Simulation summary

MoF₅* → MoF₄* + F* on Mo(110) precovered with 23.2 B/nm², A = 1.12 nm²
functional: rev-vdW-DF2
remark: this method missed its lab check on clean surfaces' barriers; the saddle has no imaginary mode on a rigid slab
energy of the transition state relative to the gas-phase reactant: -2.12 eV
energy of the transition state less that on the clean surface, both relative to the gas: 1.79 eV

conversion of surface-bound NH₃ to surface-bound NH₂ and one H adatom on Ru(0001) with acac preadsorbed at an areal density of 1.9 nm⁻², 1.59 nm² cell, acac: acetylacetonate
functional: r2SCAN+rVV10//rev-vdW-DF2
remark: the same calculation in rev-vdW-DF2 missed its lab check on clean surfaces' barriers; the barrier may be too high, as the path starts above the reactants' lowest state; any barrier to entering the layer is left out
energy of the transition state relative to the gas-phase reactant: 0.11 eV

the reaction HCOOH* → HCOO* + H* on Rh(111) precovered with 4.0 CH3C per nm², 1.01 nm² cell
functional: optB88-vdW//rev-vdW-DF2
remark: the same calculation in rev-vdW-DF2 missed its lab check on clean surfaces' barriers; any barrier to entering the layer is left out
energy of the transition state relative to the gas-phase reactant: -0.56 eV

reaction Ir(MeCp)(chd)* → Ir(cyclo[C(CH2)CHCHCHCH])(chd)* + H* on Ir(111) precovered with 3.7 NH per nm², 1.61 nm² cell, chd: 1,3-cyclohexadiene
functional: rev-vdW-DF2
remark: this method missed its lab check on clean surfaces' barriers; the search may have missed a lower arrangement of the layer; any barrier to entering the layer is left out
energy of the transition state relative to the gas-phase reactant: 0.17 eV

the reaction Cu(acac)2* → Cu(acac)* + acac* on Al-terminated θ-CuAl2(001) precovered with 2.7 C2H5 per nm², 1.83 nm² cell, acac: acetylacetonate
functional: RPBE//rev-vdW-DF2
remark: the saddle has no imaginary mode on a rigid slab; the surface itself rearranges
energy of the transition state relative to the gas-phase reactant: -1.12 eV

cleavage of adsorbed SiBr₄ into adsorbed SiBr₃ and one Br adatom on the Si-terminated (021) face of TiSi₂ in the C49 structure (lattice constants ordered a < c < b)
functional: RPBE//rev-vdW-DF2
energy of the transition state relative to the gas-phase reactant: 0.74 eV

dissociation of adsorbed SiH₄ into adsorbed SiH₃ and H on F-covered, Si-terminated tetragonal MoSi₂(112) (14.5 F nm⁻²), A = 1.24 nm²
functional: rev-vdW-DF2
remark: this method missed its lab check on clean surfaces' barriers; the layer has a lower arrangement that the search missed; the barrier may be too high, as the path starts above the reactants' lowest state; the saddle has no imaginary mode on a rigid slab; the surface itself rearranges; the layer rearranges into a higher form than its reference, and a lower one may exist; may include a further rebuilding of the surface
energy of the transition state relative to the gas-phase reactant: 0.87 eV
energy of the transition state less that on the clean surface, both relative to the gas: 0.63 eV